Simulation summary

[r2SCAN+rVV10] Sr3Sb5 (space group P-1), 121Sb Mössbauer spectrum: average isomer shift relative to InSb = -1.24 mm/s
[r2SCAN+rVV10] CaAgSb2 (space group P4/nmm), 121Sb Mössbauer spectrum: average isomer shift relative to InSb = -0.95 mm/s
[r2SCAN meta-GGA] RuNiSb4 (space group P2/m), 121Sb Mössbauer spectrum: average isomer shift relative to InSb = -0.50 mm/s
[r2SCAN+rVV10] La4GeSb2Se (space group P2/m), 121Sb Mössbauer spectrum: average isomer shift relative to InSb = 1.01 mm/s